monoclinic W5Mo7 (P2/m, no. 10), neutral Mo vacancy defect (site 2 of 4), tungsten-rich, 24 atoms/cell by r2SCAN meta-GGA → defect formation enthalpy ΔH_f 3.40 eV
cubic ordered Mg0.75Zn0.25Se (P-43m, no. 215) by SOGGA → arithmetic mean of the Voigt and Reuss shear moduli 16.38 GPa, modulus of elasticity (Hill average) 44.48 GPa, elastic stiffness constant C11 64.87 GPa, elastic stiffness constant C12 46.00 GPa
tetragonal Ag3Cu2 (101) surface (P4/nmm, no. 129), 5.6 Å thick film by r2SCAN meta-GGA → DOS near E_F (about ±0.2 eV) 0.273 states/eV per atom
tetragonal TaNb4CN4 (I4mm, no. 107) by r2SCAN meta-GGA (remark: doubtful: the average over energy may be far from the value at the Fermi level itself, and can even change the other way) → DOS near E_F (about ±0.4 eV) 0.372 states/eV per atom
tetragonal SrScPd2Al (100) surface (I-4m2, no. 119), 6.4 Å thick film by r2SCAN meta-GGA → ⟨d_NN⟩ 2.689 Å, slab thickness between the outermost nuclei 4.386 Å, minimum distance between any two atoms 2.510 Å
2H-stannic sulfide, Be-on-Sn substitution, substituted fraction x = 1/9 by DFT-LDA → net μ_spin per cell 0.004 μ_B, largest on-site spin moment 0.000 μ_B
monoclinic HgZn4S2Te3 (Cm, no. 8) by DFT (PBEsol) (remark: without LO-TO splitting) → maximum zone-center phonon frequency (no LO-TO splitting) 303 cm-1
tetragonal NbAgIn2 (P4/mmm, no. 123), neutral Ag vacancy defect, simulation box of 32 atoms by MS-B86bl → DOS near E_F (about ±0.4 eV) 0.347 states/eV per atom
trigonal SrInAlGe2 (11-20) surface (P3m1, no. 156), 8.7 Å thick film by r2SCAN meta-GGA → surface energy per unit area 0.69 J m⁻²
tetragonal Zr5Te4 (001) surface (I4/m, no. 87), 3.8 Å thick film by DFT-LDA (remark: doubtful: it includes the strain energy of another functional's geometry) → surface energy per unit area 1.39 J m⁻²
PdNiCu4, (110) film, about 9 Å thick by HSE06 hybrid DFT → calculated band gap E_g 0.00 eV
Ta4WTe10 (Cm), Bi substituting for Te (site 5 of 10), 1 in 30 by r2SCAN+rVV10 → DOS near E_F (about ±0.4 eV) 0.567 states/eV per atom
tetragonal TaCu3Zn2 (P4/mmm, no. 123), Ti-on-Ta substitution, substituted fraction x = 1/4 by vdW-DF3-opt2 → DOS near E_F (about ±0.4 eV) 0.453 states/eV per atom
clinopyroxene magnesium metagermanate (C2/c, no. 15), Ca-on-Mg substitution (site 2 of 2), substituted fraction x = 1/8 by PET-MAD-S 1.6 (machine-learned potential) → energy of substitution -0.59 eV
tetragonal CuCdHgAlS4 (I-4, no. 82) by DFT-LDA → atomic volume 20.6 Å³/atom
MoVC2, (10-10)-oriented film, ≈10 Å thick, C → Ge substitution at the outermost C sites by DFT (PBEsol) → work function φ 5.03 eV
tetragonal YCo2Ge2 (P4/nmm, no. 129) by HSE06 hybrid DFT → calculated band gap E_g 0.00 eV
tetragonal Hf5VNb2Co4 (I4/mmm, no. 139) by SevenNet-0 (machine-learned potential) → elastic Debye temperature θ_D 175.7 K
monoclinic ordered Sn0.0625Ge0.375Si0.5625 (Pm, no. 6), P-on-Si substitution (site 1 of 9), substituted fraction x = 1/18 by r2SCAN meta-GGA → calculated gap between the highest occupied and lowest unoccupied levels 0.000 eV
tetragonal VNbW2O10 (P4mm, no. 99), neutral W self-interstitial, 28-atom simulation cell, with respect to the elemental phases by DFT (PBEsol) (remark: doubtful) → defect formation enthalpy ΔH_f 2.92 eV
monoclinic Hf3PtSe8 (C2/m, no. 12), atomically thin sheet, 2 layers thick by N12 → valence band maximum below the vacuum level 5.06 eV
Ta2WTiC4 (Cmmm), neutral Ti vacancy, 32-atom cell, from the pure elements by DFT (PBEsol) → defect formation enthalpy ΔH_f 5.09 eV
monoclinic Mg5YAg6 (001) surface (P2/m, no. 10), 21.3 Å thick film by optB86b-vdW → DOS near E_F (about ±0.2 eV) 0.397 states/eV per atom
Zr2CoNiGe2 (Pmc21) by DFT (PBEsol) → atomic volume 15.1 Å³/atom